{"compound": "gas-phase reaction MoO2Br2 + Si(OOH)(OSiH3)3 → MoO(OOSi(OSiH3)3)(OH)Br2", "system": "second reactant: a molecular model of a hydroperoxide; surface modeled: silica", "method": "ωB97X-D3(BJ)", "remark": "the new group bends back onto the metal, which a surface may not allow", "Mo-O Mayer bond order (new bond in the product)": 0.81}